DFT results

When the (041) surface of Ho2ReB6 (space group Pbam) (ending in B over 2 B) is calculated with r²SCAN, the surface energy per unit area is 2.43 J m⁻².
When the (101) ZrPd2Pt5 surface (space group I4/mmm, no. 139) (outermost layer half a layer of Pt, subsurface Pt and Pd) is calculated with r²SCAN, the surface energy per unit area is 2.15 J m⁻².
We ran r²SCAN on the (01-1) MgS2O7 surface (space group P-1, no. 2) (outermost layer O, subsurface S and O) and found that its surface energy per unit area is 0.28 J m⁻².
We ran r2SCAN+U on the (010) wolframite-type MnWO4 surface (outermost layer 2 O, subsurface Mn) and found that its surface energy per unit area is 0.53 J m⁻².
We ran r²SCAN on the (010) Ho2Ni2Pb surface (space group Cmmm, no. 65) (outermost layer half a layer of Pb, subsurface Ho) and found that its surface energy per unit area is 1.11 J m⁻².
We ran r²SCAN on the (100) Mg2WO5 surface (space group Cmcm, no. 63) (outermost layer Mg2WO5, subsurface Mg2WO5) and found that its surface energy per unit area is 0.79 J m⁻².
When the (100) surface of La4Os6O19 (space group I23) (ending in 2 O over O) is calculated with r²SCAN, the surface energy per unit area is 1.54 J m⁻².
We ran r²SCAN on the (130) surface of SrLaGa3 (space group Cmcm) (ending in Ga over Ga and La) and found that its surface energy per unit area is 1.13 J m⁻².